Compound	Case	Method	Remark	Energy relative to AbbA BaaB stacking [meV per unit cell]
antiparallel bilayer of GaSe-type AlTe on InSe in AbbA AccA stacking	stacking sequence read from the bottom up, capital letters denote anions, lattice-matched by strain	HSE06-D3(BJ) on r²SCAN+rVV10 geometries	not checked against measurements; sensitive to the layer spacing, which this method didn't relax	127.67